- Ba2CdH6 [P-3m1]: an optimally tuned hybrid (PBE-based, with a spin-orbit correction) calculated excess of the least direct gap over the band gap, by the optimally tuned hybrid 0.07 eV